Formula & Symmetry & System & Theory & Remark & Result \\
\hline
ordered In$_{0.5}$Ga$_{0.5}$P$_{0.25}$Sb$_{0.75}$ & P3m1 & under uniaxial strain of +1.6% in the [0001] direction, other dimensions fixed & DFT (PBEsol) & - & lowest zone-center optical phonon frequency (negative if imaginary) 28.09 1/cm \\
Cu$_3$GeN & Pm-3m & - & PET-OMat-S (machine-learned potential) & - & lowest zone-center optical phonon frequency (negative if imaginary) -69.24 1/cm \\
In$_3$Al$_2$GaP$_6$ & C2/m & - & DFT (PBEsol) & - & lowest zone-center optical phonon frequency (negative if imaginary) 86.26 1/cm \\
Ta$_2$WRu & Fm-3m & - & DFT (PBEsol) & - & lowest zone-center optical phonon frequency (negative if imaginary) 165.0 1/cm \\
KLiO & F-43m & - & SOGGA & - & lowest zone-center optical phonon frequency (negative if imaginary) 163.5 1/cm; average electronic part of the relative permittivity 3.318; long-wavelength refractive index n$_∞$ averaged over polarisation directions 1.821; optical birefringence (extraordinary minus ordinary) 0.000 \\
Rb$_3$OI & Pm-3m & - & N12 & - & lowest zone-center optical phonon frequency (negative if imaginary) 32.80 1/cm; optical birefringence (extraordinary minus ordinary) 0.000 \\
SrMg2H6 & P4/mmm & at 4 GPa & DFT (PBEsol) & - & lowest zone-center optical phonon frequency (negative if imaginary) 168.6 1/cm; average electronic part of the relative permittivity 3.915; long-wavelength refractive index n$_∞$ averaged over polarisation directions 1.978; optical birefringence (extraordinary minus ordinary) -0.128 \\
SrPbCdO$_2$ICl & Cm & in the CaPbCdO$_2$ICl lattice & DFT (r2SCAN) & - & lowest zone-center optical phonon frequency (negative if imaginary) 52.60 1/cm; average electronic part of the relative permittivity 4.404; long-wavelength refractive index n$_∞$ averaged over polarisation directions 2.099 \\
SnGe3Se3Te & Pm & -1.6% biaxial strain in the (001) plane & rVV10 & - & lowest zone-center optical phonon frequency (negative if imaginary) 26.20 1/cm \\
WCrN & P4/nmm & - & DFT (r2SCAN) & - & lowest zone-center optical phonon frequency (negative if imaginary) 97.40 1/cm \\
TaCr$_2$Mn & F-43m & (111) biaxial strain, ε$_∥$ = +2.4%, ε$_⊥$ = 0 & DFT (PBEsol) & - & lowest zone-center optical phonon frequency (negative if imaginary) 198.9 1/cm \\
SrLi$_2$ & P6/mmm & - & DFT (PBEsol) & - & lowest zone-center optical phonon frequency (negative if imaginary) 119.3 1/cm \\
NS & P21/c & - & PBEsol+D4 & doubtful: a label or description may not fit the structure that was computed & lowest zone-center optical phonon frequency (negative if imaginary) 85.12 1/cm \\
Sn3Si7 & I-4m2 & on the lattice of Ge3Si7 & DFT (r2SCAN) & - & lowest zone-center optical phonon frequency (negative if imaginary) -31.51 1/cm \\
ordered ScSb$_{0.2}$P$_{0.8}$ & Immm & - & DFT (r2SCAN) & - & lowest zone-center optical phonon frequency (negative if imaginary) 85.22 1/cm \\
HfPtS$_2$Se$_2$ & P-3m1 & - & HSE06+D3(BJ) & - & lowest zone-center optical phonon frequency (negative if imaginary) 30.75 1/cm \\